Cr_Mo–V_Te complex in free-standing monolayer 2H-MoTe<sub>2</sub>
functional: HSE06 hybrid DFT
remark: such sites, shapes and spins missed their lab check
distance from the Cr atom to its nearest neighbour, Te (charge -2): 2.59 Å
Bader charge of the Cr atom (charge -2): 0.84 e